{"formula": "OH-terminated amorphous InGaZnO4 (6.9 OH nm⁻²)", "case": "Ga atom (in Cl2Ga; bonded to 2 Cl, and to 2 O of the surface) of reacted GaCl3 (split into Cl2Ga (on O) and Cl (on Zn)), adsorbate coverage of 0.86 per nm²", "xc": "HSE06 ΔSCF on r²SCAN+rVV10 geometries", "remark": "its lab check passed, but had no case like this; one small patch, and a learned potential made the glass; the surface is metastable, as it has a lower form; its calibration, in a metal, may not carry over; other products may be lower", "core-level Ga 2p3/2 binding energy (from the vacuum level of the adsorbate-free surface, calibrated to one measured line) [eV]": 1123.56}